First-principles data

1. Cd2Mg2S2TeSe (Cmm2): r²SCAN+rVV10 (remark: doubtful: it includes the strain energy of another functional's geometry) formation energy referenced to the Pmm2 phases of MgCdSSe and MgCdSTe 6.364 meV per atom